1. Y4GeS3 (space group R-3m), (01-15) surface: r²SCAN+rVV10 surface formation energy 1.07 J m-2
2. orthorhombic Nb2Tl5S4Br9 (space group Immm), (211)-oriented surface: r²SCAN+rVV10 (remark: perhaps lowered by a distortion) surface formation energy 0.24 J m-2
3. hexagonal Pd2Si, (11-21)-oriented surface: r²SCAN surface formation energy 1.46 J m-2
4. orthorhombic AlTi3N (space group Cmcm), (130)-oriented surface: DFT-LDA surface formation energy 2.30 J m-2
5. Ta3Te2 (space group I4/mmm), (001) surface: r²SCAN surface formation energy 0.07 J m-2
6. half-Heusler SnGaLi, (100)-oriented surface: r²SCAN surface formation energy 0.82 J m-2
7. cubic Ni7VSi16 (space group Fm-3m), (100)-oriented surface: r²SCAN surface formation energy 1.27 J m-2
8. orthorhombic Zn9Ni2Y3 (space group Immm), (001)-oriented surface, without spin polarization: r²SCAN surface formation energy 1.13 J m-2
9. monoclinic TaTiN3 (space group P21/c), (011)-oriented surface: r²SCAN surface formation energy 1.28 J m-2
10. hexagonal In3Sr (space group P63/mmc), (10-12)-oriented surface: r²SCAN+rVV10 surface formation energy 0.73 J m-2
11. orthorhombic IrNi2 (space group Immm), (011)-oriented surface: r²SCAN surface formation energy 2.43 J m-2
12. cubic ZnCd3S4 (space group P-43m), (331)-oriented surface: r²SCAN surface formation energy 0.62 J m-2
13. tetragonal Sn16Cd7Be8SrP32 (space group P-4), (112)-oriented surface: r²SCAN (remark: may be polar) surface formation energy 0.79 J m-2
14. cubic MnTa (space group Pm-3m), (211)-oriented surface, without spin polarization: r²SCAN surface formation energy 3.59 J m-2
15. tetragonal Al4C2SeS (space group I-4), (112)-oriented surface: r²SCAN surface formation energy 1.44 J m-2
16. rhombohedral BiAs (space group R3m), (01-15)-oriented surface: r²SCAN+rVV10 surface formation energy 0.52 J m-2
17. hexagonal Ta5N6 (space group P63/mcm), (11-22)-oriented surface: r²SCAN surface formation energy 2.21 J m-2
18. rhombohedral Al3ZnHf2 (space group R-3m), (01-15)-oriented surface: r²SCAN surface formation energy 2.01 J m-2
19. Mn2FeAl3 (space group P4/mmm), (102) surface: r²SCAN surface formation energy 1.74 J m-2
20. AgZnPO4 (space group P21/c), (010) surface: r²SCAN surface formation energy 0.58 J m-2
21. half-Heusler BiPdLa, (310)-oriented surface: r²SCAN+rVV10 surface formation energy 1.14 J m-2
22. rhombohedral Cd3Au2 (space group R-3m), (10-14)-oriented surface: r²SCAN surface formation energy 0.64 J m-2
23. tetragonal spinel Cr2CuO4, (001)-oriented surface: r²SCAN+U (remark: may be polar) surface formation energy 1.34 J m-2
24. tetragonal Be3ZnSe4 (space group I-42m), (110)-oriented surface: r²SCAN surface formation energy 0.52 J m-2